Calculated properties

| Compound | Symmetry | Theory | Remark | Alloy formation enthalpy from the P3m1 parent compounds LiGaSSe and NaGaSSe [meV/atom] |
|---|---|---|---|---|
| NaLi2Ga3S3Se3 | P31m | RPBE | doubtful: it includes the strain energy of another functional's geometry | 10.98 |